DFT results

Q: What does PBEsol give for tetragonal SrPtMg2Si (I4mm)?
A: The bulk resistivity at room temperature is 14.1 μΩ·cm.

Q: What does PBEsol give for orthorhombic Ti3ZnB4 (Pmmm)?
A: The bulk resistivity at room temperature is 16.4 μΩ·cm.